First-principles data

Crystal & Space group & Functional & Elastic Debye temperature θ_D [K] \\
\hline
Cd2HgZnS4 & P3m1, #156 & AM05 & 218.9 \\
Ti4WCu3 & P4/mmm, #123 & PBEsol & 346.4 \\
Mg2CdZn2O5 & I-4m2, #119 & HSE06 & 415.5 \\
RbCs4AuP2 & R-3m & HSE03 & 112.2 \\